Calculated properties

Q: What does a mean-field microkinetic model on rev-vdW-DF2 (worse than guessing on published processes) give for thermal ALD of Pt on Pt(111) from Pt(CH3)2(CO)2, then HCHO (doses: 10 Pa for 2 s then 100 Pa for 10 s, with 5 s purges) (remark: this model missed its lab check; the model has no sink for the precursor's carbon, so any that stays limits growth; saturation is unsure, as dense layers rebuild the surface; no growth of Pt, with solid C favoured; that may be false, as this functional puts deposition too far uphill)?
A: The net Pt growth per cycle (100 °C) is 0.00 atoms/nm², the net Pt growth per cycle (200 °C) is 0.00 atoms/nm², the net Pt growth per cycle (300 °C) is 0.00 atoms/nm² and the net Pt growth per cycle (400 °C) is 0.00 atoms/nm².